Computed values

NiPdTe$_6$ (R-3, rhombohedral) was studied in r²SCAN+rVV10, where its Ni–Te nearest-neighbor distance equals 2.58 Å and its Pd–Te nearest-neighbor distance equals 2.71 Å.
Within r²SCAN shifted to the HSE06 gap, AlMnLa₃S₇ (P6₃, No. 173) is found to have a RI at 589 nm (polarization ⊥ c) of 2.59 and a refractive index along the c axis at 589 nm of 2.58.
Within r²SCAN shifted to the HSE06 gap, Nd$_3$O$_3$(PO$_4$) (C2/m, monoclinic) (remark: 4f levels left out) is found to have a direct optical absorption onset E$_{onset}$ at 1 μm⁻¹ of 5.80 eV, a theoretical E$_{onset}$ − E$_g$ of 0.19 eV, a direct optical absorption onset E$_{onset}$ at 10 μm⁻¹ of 6.93 eV, a 589 nm absorption coefficient due to k-conserving transitions of 0.00 per μm and an ideal solar cell efficiency for a 0.5 μm thick absorber with direct absorption only of 0.0 %.
Within r²SCAN+rVV10, Ba$_4$SiI$_3$ (P2/c, monoclinic) is found to have a mean atoms-in-molecules (AIM) basin volume for Ba of 31.8 Å3, a mean atoms-in-molecules (AIM) basin volume for Si of 52.7 Å3 and a mean atoms-in-molecules (AIM) basin volume for I of 53.7 Å3.
Mn$_2$IrPt$_9$ (P4/mmm, tetragonal) was studied in r2SCAN meta-GGA, where its shear modulus equals 91.5 GPa, its Young's modulus equals 244 GPa, its ν equals 0.33, its mass density equals 19 g/cm³, its hydrostatic bulk modulus equals 244 GPa and its universal anisotropy index A^U equals 0.23.
La2TiIr4Ga3 (P-4m2) was studied in r2SCAN meta-GGA, where its magnitude of the Ti quadrupole coupling constant equals 4.45 MHz and its frequency of the uppermost Ti NQR line equals 0.953 MHz.
TiSe$_2$O$_5$ (C2/c, monoclinic) was studied in r²SCAN+U+rVV10, where its bulk modulus B$_0$ equals 45 GPa.
C$_8$H$_6$CdCl$_2$N$_4$ (Cmcm, orthorhombic) was studied in r²SCAN + spin-orbit coupling, where its valence-band spin-splitting energy equals 0.00 meV, its linear spin-splitting coefficient for holes equals 0.00 eV Å, its spin splitting of the conduction band equals 0.00 meV and its spin-splitting coefficient α$_{CB}$ equals 0.00 eV Å.